First-principles data

Formula	Symmetry	Case	Method	Average bond length from Ge to its 11 closest atoms [Å]	Average bond length from Si to its 11 closest atoms [Å]
Mn2Pd4SiGe	C2/m	2/2 superlattice	PBEsol	2.693	2.657